{"formula": "TlBS3", "sg": "P21/c", "xc": "r²SCAN shifted to the HSE06 gap", "long-wavelength refractive index": 2.43, "ion-clamped dielectric constant": 5.89, "optical constant n at 589 nm": 2.57, "long-wavelength refractive-index anisotropy": 0.179, "optical anisotropy Δn (589 nm)": 0.191, "Abbe number": 11}
{"formula": "Tl3Y2BiS6 (thallium yttrium bismuth sulfide)", "sg": "C2/m", "xc": "r²SCAN+rVV10 shifted to the HSE06 gap", "long-wavelength refractive index": 2.85, "ion-clamped dielectric constant": 8.14, "optical constant n at 589 nm": 3.21, "long-wavelength refractive-index anisotropy": 0.058, "optical anisotropy Δn (589 nm)": 0.076, "optical absorption edge at 1 μm⁻¹ (direct transitions only) [eV]": 2.44}
{"formula": "TlMnRuO6 (thallium manganese ruthenium oxide)", "sg": "P312", "xc": "r²SCAN shifted to the HSE06 gap", "long-wavelength refractive index": 2.83, "ion-clamped dielectric constant": 8.00, "optical constant n at 589 nm": 3.52, "long-wavelength refractive-index anisotropy": 0.255, "optical anisotropy Δn (589 nm)": 0.566, "optical absorption edge at 1 μm⁻¹ (direct transitions only) [eV]": 2.18}
{"formula": "KNaZnP2O7", "sg": "P21/c", "xc": "r²SCAN shifted to the HSE06 gap", "long-wavelength refractive index": 1.54, "ion-clamped dielectric constant": 2.36, "optical constant n at 589 nm": 1.55, "long-wavelength refractive-index anisotropy": 0.009, "optical anisotropy Δn (589 nm)": 0.009, "Abbe number": 77}
{"formula": "I3Cl", "sg": "Cmc2_1", "xc": "r²SCAN+rVV10 shifted to the HSE06 gap", "long-wavelength refractive index": 2.30, "ion-clamped dielectric constant": 5.29, "optical constant n at 589 nm": 2.65, "long-wavelength refractive-index anisotropy": 1.077, "optical anisotropy Δn (589 nm)": 1.564, "optical absorption edge at 1 μm⁻¹ (direct transitions only) [eV]": 2.59}
{"formula": "Li2CaNpBr8 (lithium calcium neptunium bromide)", "sg": "P-1", "xc": "r²SCAN+rVV10 shifted to the HSE06 gap", "long-wavelength refractive index": 1.83, "ion-clamped dielectric constant": 3.36, "optical constant n at 589 nm": 1.89, "long-wavelength refractive-index anisotropy": 0.065, "optical anisotropy Δn (589 nm)": 0.083, "Abbe number": 19}
{"formula": "BaIn2P2 (barium indium phosphide)", "sg": "R-3m", "xc": "r²SCAN+rVV10 shifted to the HSE06 gap", "long-wavelength refractive index": 3.30, "ion-clamped dielectric constant": 10.9, "optical constant n at 589 nm": 4.01, "long-wavelength refractive-index anisotropy": 0.262, "optical anisotropy Δn (589 nm)": 0.503, "optical absorption edge at 1 μm⁻¹ (direct transitions only) [eV]": 1.00}
{"formula": "C15H12S4", "sg": "P21212", "xc": "r²SCAN+rVV10 shifted to the HSE06 gap", "long-wavelength refractive index": 2.03, "ion-clamped dielectric constant": 4.12, "optical constant n at 589 nm": 2.17, "long-wavelength refractive-index anisotropy": 0.369, "optical anisotropy Δn (589 nm)": 0.465, "optical absorption edge at 1 μm⁻¹ (direct transitions only) [eV]": 2.73}
{"formula": "Cs2NbIBr5", "sg": "I4mm", "xc": "r²SCAN+rVV10 shifted to the HSE06 gap", "long-wavelength refractive index": 2.05, "ion-clamped dielectric constant": 4.21, "optical constant n at 589 nm": 1.96, "long-wavelength refractive-index anisotropy": 0.062, "optical anisotropy Δn (589 nm)": 0.091, "optical absorption edge at 1 μm⁻¹ (direct transitions only) [eV]": 1.57}
{"formula": "SrMgSbI", "sg": "R-3m", "xc": "r²SCAN+rVV10 shifted to the HSE06 gap", "long-wavelength refractive index": 2.47, "ion-clamped dielectric constant": 6.12, "optical constant n at 589 nm": 2.75, "long-wavelength refractive-index anisotropy": 0.043, "optical anisotropy Δn (589 nm)": 0.107, "optical absorption edge at 1 μm⁻¹ (direct transitions only) [eV]": 2.95}
{"formula": "PbPtH2F8", "sg": "C2/m", "xc": "r²SCAN+rVV10 shifted to the HSE06 gap", "long-wavelength refractive index": 1.66, "ion-clamped dielectric constant": 2.77, "optical constant n at 589 nm": 1.68, "long-wavelength refractive-index anisotropy": 0.113, "optical anisotropy Δn (589 nm)": 0.119, "Abbe number": 44}
{"formula": "KYHP3O10", "sg": "P-1", "xc": "r²SCAN shifted to the HSE06 gap", "long-wavelength refractive index": 1.60, "ion-clamped dielectric constant": 2.55, "optical constant n at 589 nm": 1.61, "long-wavelength refractive-index anisotropy": 0.021, "optical anisotropy Δn (589 nm)": 0.022, "Abbe number": 78}
{"formula": "Na3NiSc2O6 (sodium nickel scandium oxide)", "sg": "C2/m", "xc": "r²SCAN+U shifted to the HSE06 gap", "long-wavelength refractive index": 2.01, "ion-clamped dielectric constant": 4.05, "optical constant n at 589 nm": 2.17, "long-wavelength refractive-index anisotropy": 0.275, "optical anisotropy Δn (589 nm)": 0.393, "optical absorption edge at 1 μm⁻¹ (direct transitions only) [eV]": 2.19}
{"formula": "Kurrol's salt (sodium metaphosphate)", "sg": "P2_1/c", "xc": "r²SCAN shifted to the HSE06 gap", "long-wavelength refractive index": 1.52, "ion-clamped dielectric constant": 2.32, "optical constant n at 589 nm": 1.53, "long-wavelength refractive-index anisotropy": 0.014, "optical anisotropy Δn (589 nm)": 0.014, "Abbe number": 81, "experimental value": "NaPO3 (phase not stated): refractive index 1.478 (at 589 nm, soluble form, single index listed)"}
{"formula": "zinc tungstate", "sg": "C2/c", "xc": "r²SCAN+rVV10 shifted to the HSE06 gap", "long-wavelength refractive index": 2.12, "ion-clamped dielectric constant": 4.50, "optical constant n at 589 nm": 2.18, "long-wavelength refractive-index anisotropy": 0.235, "optical anisotropy Δn (589 nm)": 0.259, "Abbe number": 29, "experimental value": "ZnWO4 (P2/c): refractive index 2.19 (single crystal, at 633 nm)"}
{"formula": "half-Heusler YNiSb", "xc": "r²SCAN shifted to the HSE06 gap", "long-wavelength refractive index": 3.97, "ion-clamped dielectric constant": 15.8, "optical constant n at 589 nm": 4.49, "optical absorption edge at 1 μm⁻¹ (direct transitions only) [eV]": 1.50, "calculated energy difference ΔE (absorption onset minus band gap) [eV]": 1.06, "optical absorption edge at 10 μm⁻¹ (direct transitions only) [eV]": 1.54}
{"formula": "CmOI", "sg": "P4/nmm", "xc": "r²SCAN+rVV10 shifted to the HSE06 gap", "long-wavelength refractive index": 2.19, "ion-clamped dielectric constant": 4.81, "optical constant n at 589 nm": 2.26, "long-wavelength refractive-index anisotropy": 0.103, "optical anisotropy Δn (589 nm)": 0.115, "Abbe number": 26}
{"formula": "Rb2SnBrCl5", "sg": "I4mm", "xc": "r²SCAN+rVV10 shifted to the HSE06 gap", "long-wavelength refractive index": 1.76, "ion-clamped dielectric constant": 3.11, "optical constant n at 589 nm": 1.80, "long-wavelength refractive-index anisotropy": 0.025, "optical anisotropy Δn (589 nm)": 0.031, "Abbe number": 30}
{"formula": "LaBi3O4Cl4", "sg": "Amm2", "xc": "r²SCAN shifted to the HSE06 gap + spin-orbit coupling", "long-wavelength refractive index": 2.28, "ion-clamped dielectric constant": 5.20, "optical constant n at 589 nm": 2.38, "long-wavelength refractive-index anisotropy": 0.159, "optical anisotropy Δn (589 nm)": 0.180, "Abbe number": 18}
{"formula": "BaCrF5 (barium chromium fluoride)", "sg": "P2_12_12_1", "xc": "r²SCAN+U shifted to the HSE06 gap", "long-wavelength refractive index": 1.56, "ion-clamped dielectric constant": 2.44, "optical constant n at 589 nm": 1.57, "long-wavelength refractive-index anisotropy": 0.019, "optical anisotropy Δn (589 nm)": 0.019, "Abbe number": 77}
{"formula": "Cu2SiTe3", "sg": "Cc", "xc": "r²SCAN+rVV10 shifted to the HSE06 gap", "long-wavelength refractive index": 3.55, "ion-clamped dielectric constant": 12.6, "optical constant n at 589 nm": 3.31, "long-wavelength refractive-index anisotropy": 0.243, "optical anisotropy Δn (589 nm)": 0.756, "optical absorption edge at 1 μm⁻¹ (direct transitions only) [eV]": 1.06}
{"formula": "BP3N6", "sg": "P21/c", "xc": "r²SCAN shifted to the HSE06 gap", "long-wavelength refractive index": 2.03, "ion-clamped dielectric constant": 4.11, "optical constant n at 589 nm": 2.06, "long-wavelength refractive-index anisotropy": 0.053, "optical anisotropy Δn (589 nm)": 0.055, "Abbe number": 51}
{"formula": "Na4IrSbO6", "sg": "C2", "xc": "r²SCAN shifted to the HSE06 gap", "long-wavelength refractive index": 1.95, "ion-clamped dielectric constant": 3.81, "optical constant n at 589 nm": 2.01, "long-wavelength refractive-index anisotropy": 0.154, "optical anisotropy Δn (589 nm)": 0.188, "Abbe number": 21}
{"formula": "K2CdHfS4 (potassium cadmium hafnium sulfide)", "sg": "P2/m", "xc": "r²SCAN shifted to the HSE06 gap", "long-wavelength refractive index": 2.34, "ion-clamped dielectric constant": 5.47, "optical constant n at 589 nm": 2.55, "long-wavelength refractive-index anisotropy": 0.209, "optical anisotropy Δn (589 nm)": 0.416, "optical absorption edge at 1 μm⁻¹ (direct transitions only) [eV]": 2.12}